DFT results

- Zn3Y6Al2In [Immm]: DFT (PBEsol) min. optical phonon freq. at Γ (imag. as negative) 45.63 cm-1
- K₄Na₂PSb [P6̄m2]: hybrid DFT (HSE06) min. optical phonon freq. at Γ (imag. as negative) 54.78 cm-1
- Cu₅In [C2/m], under biaxial strain of -1.5% in the (001) plane: PET-OMat-S (machine-learned potential) min. optical phonon freq. at Γ (imag. as negative) 71.07 cm-1
- Sn₂CN₄ [Aea2], uniaxial [001] strain of +2.4%, laterally clamped: DFT (PBEsol) min. optical phonon freq. at Γ (imag. as negative) 34.03 cm-1, ⟨ε∞⟩ 4.495, n_avg (long-wavelength limit, mean over directions) 2.120